Computed values

## bare W(110), surface W atom (bonded to 10 W, and to Hf and I of the adsorbate; level with the adsorbate-free surface's top heavy atom; one of 4 alike) beside intact adsorbed HfI4, coverage 0.88 per nm²
PBEsol ΔSCF on r2SCAN+rVV10 geometries results
remark: its lab check passed, but had no case like this; partly dissociated, with a bond stretched by over 18%
W 4f7/2 binding energy (referenced to the Fermi level, calibrated to one measured line): 31.08 eV
W 4f7/2 core-level shift with respect to the substrate line: -0.31 eV